At the DFT-r2SCAN level, Na3Au5Si2 (P-3m1) shows an E_form of -0.23 eV per atom.
According to r2SCAN+rVV10, 2H-AlP has an E_form of -0.72 eV per atom. In the lab, AlP (F-43m) shows a formation enthalpy of -0.863 eV/atom (298 K).
At the DFT-r2SCAN level, Mn2SbAs (P-6m2) shows an E_form of -0.30 eV per atom.
According to DFT-r2SCAN, TiPN3 (C2/c) has an E_form of -1.02 eV per atom.
At the DFT-PBE level, PbBe3O4 (P-62c) shows an E_form of -2.23 eV per atom.
At the r2SCAN+U level, KNiCoF6 (Cccm) shows an E_form of -2.42 eV per atom.
At the r2SCANh level, ZnFeCrO4 (Imma) shows an E_form of -2.07 eV per atom.
According to DFT-r2SCAN, TaOCl2 (P6/mmm) has an E_form of -2.05 eV per atom. In the lab, TaOCl2 (phase not stated) shows a formation enthalpy of -188 kcal/mol.
At the DFT-r2SCAN level, two-layer pseudowollastonite (CaSiO3) shows an E_form of -3.26 eV per atom. When it is measured, the formation enthalpy is -1627.6 kJ/mol (pseudowollastonite, 298.15 K).
At the rev-vdW-DF2 level, InGaI2 (Pmma) shows an E_form of -0.44 eV per atom.
According to DFT-PBE, KNiIO6 (P312) has an E_form of -0.73 eV per atom.
At the DFT-PBE level, Pt2SBr2 (P6_222) shows an E_form of -0.23 eV per atom.
At the DFT-PBE level, SmRhBi (Pnma) shows an E_form of -0.72 eV per atom.
At the r2SCAN+rVV10 level, Mg7Zr3As4Se6 (R3m) (no spin) shows an E_form of -1.35 eV per atom.
According to DFT-PBE, Ta4VSi3 (I4/mcm) (no spin) has an E_form of -0.64 eV per atom.
According to r2SCAN+rVV10, BaZn2Ge2 (I4/mmm) has an E_form of -0.46 eV per atom.